DFT results

Li₂Zn₃Ge₃O₄N₄ (#81) by HSE06 => formation enthalpy -1.1 eV atom⁻¹
dimercury sulfate (Hg₂SO₄) (#13) by HSE06 => theoretical E_g 3.1 eV
LiGaTiO4 (Imma) by r2SCANh => formation enthalpy -2.7 eV atom⁻¹
tetragonal V₂O(PO₄) by r2SCAN => formation enthalpy -2.5 eV atom⁻¹
CuGaS2 (Pca21) by TASK => theoretical difference between the minimum direct gap and the fundamental gap with the TASK functional 0.00 eV
thorium nitride bromide (ThNBr) (#129) by revTPSS => calculated density 8.51 g/cc
FeCrO₃ (#161), temperature: 300 by Boltzmann equation in the hybrid HSE06 => average fractional linewidth Γ/ω at T = 300 K from the HSE06 phonon BTE 1.13 %, κ_C/(κ_P + κ_C) at 300 K (phonon BTE, HSE06) 1.59 %
Be₂N (#166) by r2SCAN+D3 => theoretical E_g 0.0 eV
DyRe₂ (#194) by phonons alone in PBEsol, at 300 K => electron λ_mfp(300 K) 3.4 nm
Ta₃W₂B₁₂ (#191) by r2SCAN => bulk modulus 306 GPa
ordered ZnSb₁.₅As₀.₅ (#14) by r2SCAN => formation enthalpy -0.1 eV atom⁻¹
Ge₃P₅ (101̄) surface (#12) by r2SCAN => E_surf 0.3 J m-2